Simulation summary

compound, space group, functional, result
La2Se3, R-3c, r²SCAN+rVV10, in-plane electron effective mass m*ab 1.3 mₑ; conduction-band effective mass along c 1.7 mₑ
Sr2ScRhO5, Cmc2_1, DFT-r2SCAN, electron mass parallel to the a-axis 0.92 mₑ; conduction-band effective mass along c 1.8 mₑ; me*[010] 36 mₑ
Tl3TmBi2Se6, C2/m, r²SCAN+rVV10, electron effective mass along a direction 14° from [10−1] 0.19 mₑ; me*[010] 0.33 mₑ; electron effective mass along a direction 19° from [101] 0.37 mₑ
BaGe(SO4)2, R-3m, DFT-r2SCAN, in-plane electron effective mass m*ab 0.95 mₑ